compound & case & functional & remark & transition level above valence band of monolayer WS2 (-1/-2) [eV] \\
\hline
interstitial O near the interface of amorphous HfO2 on monolayer WS2 & 3.7 Å into the amorphous HfO2 from interface 2, bonded to 2 Hf at charge 0, bonded to 4 Hf at charge -2 & TASK & one site in one model; one charge is only metastable; includes a wider rearrangement of the stack; its depth differs with its charge; the same calculation in HSE06 missed its lab check & -0.26 \\